Compound & System & Theory & Remark & Result \\
\hline
bare TiN(100) & reaction [C2H5S2]* + Ru(EtCp)2 → EtCp* + [C2H5S2]Ru(EtCp)* (Ru(EtCp)2 = bis(ethylcyclopentadienyl)ruthenium) at a full inhibitor layer of 1,2-ethanedithiol (bound by ethanedithiol → C2H5S2* + ½ H2; 3.4 per nm²), less one molecule per cell,, 1.78 nm² cell & r2SCAN+rVV10 & an unconfirmed saddle; other bonds change too; the reference layer relaxed to a lower form & reacting Ru-S distance at the transition state 2.99 Å; reacting C-Ti distance at the transition state 2.62 Å; reacting Ru-C distance at the transition state (shortest of 5) 2.35 Å; reacting Ru-C distance at the transition state (longest of 5) 2.89 Å \\
clean (110) facet of W & reaction Hf(NMe2)4 → C8H23HfN4* + H* (by C-H scission; Hf(NMe2)4 = tetrakis(dimethylamido)hafnium) at a full inhibitor layer of (tert-butyl)(dimethylamino)dimethylsilane (bound by SiMe2(tBu)(NMe2) → SiC8H20N* + ½ H2; 2.0 per nm²), surface cell area 1.48 nm², p = 10 Pa & transition-state theory on optB88-vdW//r2SCAN+rVV10 & not checked against measurements; a product has no bond to the surface, and might desorb; the inhibitors move aside, over an unknown barrier; with estimated vibrations & log10 of the reverse rate constant in s⁻¹ (250 °C) 8.0 \\
a-HfO2 with an OH site density of 6.7 sites/nm² & reaction O-H* + MoCl5 → O-MoCl4* + HCl at a full inhibitor layer of trimethoxy(propyl)silane (bound by Si(nPr)(OMe)3 + H* → SiC5H13O2* + CH4O; 2.5 per nm²), simulation cell cross-section 1.19 nm² & HSE06-D3(BJ)//r2SCAN+rVV10 & not checked against measurements; one patch of a glass that a learned potential made; other bonds change too & reaction energy (from the separated reactants to the separated products) 0.93 eV \\
clean (111) facet of Cu & reaction [C5H4N]* + HfCp2Me2 → Me* + [C5H4N]Hf(C5H5)2Me* (HfCp2Me2 = bis(cyclopentadienyl)dimethylhafnium) at a full inhibitor layer of pyridine (bound by pyridine → C5H4N* + ½ H2; 4.7 per nm²), surface cell area 1.48 nm², p = 10 Pa & transition-state theory on r2SCAN+rVV10 & not checked against measurements; from a constrained structure, not a true saddle; with estimated vibrations & log10 of the prefactor of the reaction from the adsorbed state in s⁻¹ (250 °C) 12.0; log10 of the rate constant of the reaction from the adsorbed state in s⁻¹ (250 °C) -37.6 \\
clean (0001) facet of Ru & TiI4 adsorbed on a full inhibitor layer of butanethiol (bound by BuSH → C4H9S* + ½ H2; 5.7 per nm²), simulation cell cross-section 1.57 nm² & transition-state theory on rev-vdW-DF2//r2SCAN+rVV10 & not checked against measurements; with estimated vibrations & log10 of the rate constant of molecular desorption in s⁻¹ (250 °C) 12.1 \\
a-SiO2 with an OH site density of 4.1 sites/nm² & reaction O-H* + MoO2Cl2 → O-MoO2Cl* + HCl at a full inhibitor layer of phenylphosphonic acid (bound by PhPO3H2 + OH* → PC6H6O3* + H2O; 3.4 per nm²), less one molecule per cell,, surface cell area 1.45 nm², p = 10 Pa & transition-state theory on rev-vdW-DF2//r2SCAN+rVV10 & not checked against measurements; one patch of a glass that a learned potential made; the slab has a lower form; with estimated vibrations & log10 of the net rate per site in s⁻¹, ignoring competing reactions (250 °C) -3.6; log10 of the net rate per site in s⁻¹, ignoring competing reactions (400 °C) -3.0; log10 of the net rate per site in s⁻¹, ignoring competing reactions (550 °C) -2.6 \\